Within PBEsol, barium copper arsenide (BaCu6As2) (P4/mmm) is found to have a density of 7.54 g/cm³ and a states at Fermi level of 0.35 per eV per atom.

Within r2SCAN, vanadium gallium nitride (V3GaN) (Cmcm) is found to have a bulk modulus of 155 GPa.